First-principles data

With HSE06, we obtain for a defect pair of niobium replacing hafnium and the oxygen vacancy (Nb$_{\mathrm{Hf}}$–V$_{\mathrm{O}}$) in m-HfO$_{2}$ (charge -2, spin 1/2, on the O site with 4 Hf at a mean 2.20 Å, about C1 symmetry, nucleus: Nb with 6 O at 2.08 to 2.36 Å, part of the defect and with the most spin) (remark: not checked against measurements) a C$_{Q}$(⁹³Nb) of -31.3 MHz and a quadrupolar asymmetry parameter η$_{Q}$ of 0.76.